Calculated properties

Calculations on the gas-phase dissociative electron attachment e⁻ + BMe(OH)2 → B(OH)2 + CH3⁻ with B2GP-PLYP-D3(BJ)//ωB97X-D3(BJ) (remark: not checked against measurements) yield a reaction threshold energy from thermochemistry at 0 K of 4.45 eV. Calculations on gaseous GaCl(OH)2 (name: chlorodihydroxogallium) with ωB97X-D3(BJ) yield an E$_{ZPE}$ of 0.785 eV, a lowest harmonic vibrational wavenumber of 146 1/cm and a highest harmonic frequency of 3904 1/cm.